First-principles data

When a sheet of PbO (+6% uniaxial strain in its plane, at right angles to a shortest lattice vector, other dimensions held) is calculated with MACE-MPA-0 (machine-learned potential), the strain energy Es is 9.568 meV per atom and the in-plane uniaxial stress (+ tensile, − compressive) is 1.130 N/m.
When LiAuTa2O6 (space group #146) is calculated with SevenNet-l3i5 (machine-learned potential), the volume is 12.0 Å³ per atom.
We ran PBE on ordered LiTa0.5Nb0.5O3 (space group #148) (+2.4% biaxial strain parallel to (0001), zero out-of-plane strain) and found that its theoretical band gap Eg is 2.75 eV.
We ran MACE-MPA-0 (machine-learned potential) on InLi3O2 (space group #67) (remark: doubtful: it relaxed to a cell whose proportions differ from the given one's by over 8%) and found that its volume is 15.1 Å³ per atom.
We ran PET-OMAD-S (machine-learned potential) on Ni2B (space group #140) (+2% biaxial strain parallel to (100), zero out-of-plane strain) and found that its strain energy Es is 11.63 meV per atom and its average of the two in-plane principal stresses (tension taken as positive) is 10.49 GPa.
We ran PBE on Rb2Mg2SbBi (space group #99) (uniaxially strained by +1% along [001]) and found that its strain energy Es is 0.205 meV per atom and its uniaxial stress (+ tensile, − compressive) is 0.196 GPa.
When Mn2Ni2Nb2O9 (space group #165) is calculated with PBE+U, the magnetization M is 0.00 μB per atom.
We ran PET-OMat-S (machine-learned potential) on Fe4CoPtNi2 (space group #99) and found that its elastic constant C11 is 130.3 GPa, its elastic constant C12 is 208.2 GPa, its elastic constant C13 is 132.7 GPa, its elastic constant C33 is 257.6 GPa and its elastic constant C44 is 91.77 GPa.
When Ga2AlPAs2 (space group I-4m2) (+2% biaxial strain in the (001) plane) is calculated with PBE, the a is 4.085 angstrom, the cell length c is 16.67 angstrom, the crystal density is 4.145 g/cc, the average nearest-neighbor distance is 2.459 angstrom, the shortest center-to-vertex distance in the P coordination polyhedron is 2.433 angstrom and the maximum distance from P to its first-shell neighbors is 2.433 angstrom.
We ran r²SCAN on SnZnSeTe (space group #6) and found that its a is 4.522 angstrom, its unit cell dimension b is 4.230 angstrom, its cell length c is 6.493 angstrom, its crystal density is 5.322 g/cc, its average nearest-neighbor distance is 2.540 angstrom and its conventional-cell β is 101.1 deg.
We ran WC on L12 Ag3In (remark: doubtful) and found that its mean Fermi velocity ⟨vF⟩ is 12.28 10⁵ m/s.
When GeSi2 (space group #44) ((001) plane strained biaxially by +1.6%) is calculated with PBEsol (remark: without LO-TO splitting), the highest Γ-point phonon frequency is 469 cm⁻¹.